Computed values

PBEsol ΔSCF on r2SCAN+rVV10 geometries run on α-cristobalite SiO2(101) surface with 4.9 single silanol groups per nm², surface O atom (bonded to Si, and to Hf of the adsorbate; 0.3 Å below the adsorbate-free surface's top heavy atom) beside the adsorbed product of the step O-Hf(C5H5)(NMe2)2* + NH3 → O-Hf(NH2)(NMe2)2* + CpH (earlier: HfCp(NMe2)3 binds at O-H and loses NMe2 as HNMe2), 0.61 nm⁻² coverage (remark: its lab check passed, but had no case like this; the product may have lower forms) finished: O 1s BE (vs. E_vac of the adsorbate-free surface, one-point calibration to experiment) = 536.47 eV, O 1s core-level shift with respect to the substrate line = -1.47 eV